Computed values

According to DFT (r2SCAN), a complex of a missing C atom and a B-for-Si substitution (VC–BSi) in 4H-silicon carbide (polytype 4H, defect charge -1, local symmetry C1) has an average B–C bond length over 3 bonds to the defect B of 1.638 Å and a total spin magnetic moment of 0 Bohr magnetons.